r²SCAN molecular dynamics run on initially bare Si(100), with buckled dimers (p(2×2)), then modified (added HBr: 3.4 per nm²), recoil ejection of Br from the surface, kick along the outward normal to the Br atom, which has 1 Br-Si bond to the surface and is outermost, 1.18 nm² cell at 0 K (remark: this method missed its lab check on differences between elements' cohesive energies) finished: threshold recoil energy = 4.88 eV, ratio of the threshold recoil energy to the frozen-atom removal energy = 1.34
HSE06 on r²SCAN+rVV10 geometries run on zinc blende GaN co-doped with 12.5% Mg and 12.5% Hf on the cation sites, stress-free, one quasi-random Ga36Mg6Hf6N48 cell (remark: this method missed its lab check) finished: theoretical band gap (counting any defect levels) = 2.95 eV
transition-state theory on HSE06-D3(BJ)//r²SCAN+rVV10 run on 4H-SiC(0001) surface with one OH group bonded to each topmost Si, reaction O-H* + Hf(NMe2)4 → O-Hf(NMe2)3* + HNMe2 (with further changes of bonds; Hf(NMe2)4 = tetrakis(dimethylamido)hafnium), 0.98 nm² cell, gas at 10 Pa (remark: r2SCAN+rVV10 missed its lab check on sticking probabilities; includes a surface proton's move; no saddle was found; on the hexagonally stacked one of this polytype's two terraces; other bonds change too) finished: log10 of the net rate per site in s⁻¹, ignoring competing reactions (150 °C) = 4.1, log10 of the net rate per site in s⁻¹, ignoring competing reactions (250 °C) = 2.7, log10 of the net rate per site in s⁻¹, ignoring competing reactions (350 °C) = 1.1, log10 of the net rate per site in s⁻¹, ignoring competing reactions (450 °C) = -0.1
PBE0-D3(BJ)//ωB97X-D3(BJ) run on Zr(NH2)2 + NH2 dissociation channel of the isolated Zr(NH2)3 molecule (remark: not checked against measurements; a ground state's spin is unsure) finished: bond dissociation energy at 0 K = 4.44 eV
RPBE//rev-vdW-DF2 run on elementary step CH3N(CH3)CH2CHN(CH3)CH3* + O* → CH3N(CH3)CH2CN(CH3)CH3* + OH* on Ni(111) finished: activation barrier from the separately adsorbed reactants = 1.34 eV
LAK on r²SCAN geometries run on amorphous phase of In-Ga-Zn-O with 2:2:1 cation stoichiometry, O atom (bonded to 2 In and 1 Zn; 3.69 Å from the defect) at interstitial H (charge +1; as a hydroxyl; nearest metals Zn at 2.4 Å, Zn at 2.4 Å, In at 2.7 Å, In at 3.4 Å and Ga at 3.5 Å) (remark: such values missed their lab check; a learned potential made the glass) finished: quadrupole coupling C_Q of ¹⁷O = 5.81 MHz
rev-vdW-DF2 on r²SCAN+rVV10 geometries run on Mo/h-BN free-standing monolayer with a pentagon-heptagon grain boundary, tilt angle 21.8°, homoelemental B-B bonds (one Mo atom) (remark: not checked against measurements; assumes that the spin changes freely) finished: barrier to pass through the sheet from where it lands (from above) = 2.36 eV, barrier to pass through the sheet from where it lands (from below) = 2.16 eV
transition-state theory on r²SCAN+rVV10 run on sp²-bonded amorphous BN, one H2 molecule, at one cell's bottleneck, centred 1.6 Å from the nearest atom of the undisturbed glass, closest contact H to N 1.50 Å (remark: not checked against measurements; the glass is a bond-switching model; for the intact gas, which may also react with the glass; the gas reacts beyond the saddle; uncertain by an order of magnitude or more; a real film may be far more permeable) finished: log10 of the permeability in mol/(m s Pa) (that cell's, dilute gas, 25 °C) = -53.5, log10 of the permeability in mol/(m s Pa) (that cell's, dilute gas, 200 °C) = -38.8, log10 of the permeability in mol/(m s Pa) (that cell's, dilute gas, 400 °C) = -31.4
r²SCAN ΔSCF on r²SCAN+rVV10 geometries run on Cu(111) (clean surface), Cl atom (bonded to 3 Cu of the surface) of reacted Si(nPr)Cl3 (split into C3H7Cl2Si (on Cu) and Cl (on Cu)), coverage 1.14 per nm² (remark: its lab check passed, but had no case like this; other products may be lower) finished: core-level Cl 2p3/2 binding energy (from the Fermi level, calibrated to one measured line) = 198.31 eV
HSE06 on r²SCAN geometries run on amorphous In-Zn oxide (In:Zn = 1:3), O atom (neighbours Zn at 1.93 Å (which has 4 O), Zn at 2.08 Å (4 O), In at 2.13 Å (4 O), In at 2.48 Å (6 O); 1.81 Å from the defect) at an O vacancy (charge +2; the missing O was bonded to 4 In; nearest metals In at 2.2 Å, In at 2.5 Å, In at 2.6 Å, In at 2.6 Å and Zn at 2.9 Å) (remark: such values missed their lab check; a learned potential made the glass) finished: quadrupole coupling C_Q of ¹⁷O = -2.33 MHz, field-gradient asymmetry η = 0.40
LAK on r²SCAN geometries run on low-density amorphous structure of InGaZnO4 at 5.53 grams per cubic centimetre, O atom (neighbours Ga at 1.85 Å (which has 4 O), In at 2.08 Å (5 O), In at 2.19 Å (4 O); 3.0 Å from the defect) at an O vacancy holding one H (charge 0; as H on metal; the missing O was bonded to 2 In and 1 Ga; nearest metals In at 1.9 Å, Ga at 2.0 Å, In at 2.2 Å, Zn at 3.9 Å and Zn at 3.9 Å) (remark: not checked against measurements; a learned potential made the glass; this form is never the stable one in HSE06) finished: isotropic ¹⁷O hyperfine coupling = -66.9 MHz, principal ¹⁷O hyperfine value (smallest in size) = -57.5 MHz, principal ¹⁷O hyperfine value (middle in size) = -57.9 MHz, principal ¹⁷O hyperfine value (largest in size) = -85.3 MHz
HSE06 (partly with r²SCAN force constants) + T-matrix and Boltzmann transport run on beta-Si3N4 (P63/m), Ta on Si's site, charge +1, no free-carrier scattering, 1e20 defects/cm³ (remark: the same calculation in r2SCAN missed its lab check on dopants that give free carriers; the defect's scattering is probably a little low; this method makes the pure crystal's conductivity far too high) finished: mean phonon-defect scattering rate (2 THz) = 12 ns⁻¹, mean phonon-defect scattering rate (3 THz) = 350 ns⁻¹, mean phonon-defect scattering rate (4 THz) = 480 ns⁻¹, mean phonon-defect scattering rate (6 THz) = 130 ns⁻¹, mean phonon-defect scattering rate (8 THz) = 120 ns⁻¹, mean phonon-defect scattering rate (12 THz) = 110 ns⁻¹